- Sr2SnI6 (R-3m), pressure: 1 GPa: HSE06+D3 change in volume -8.058 %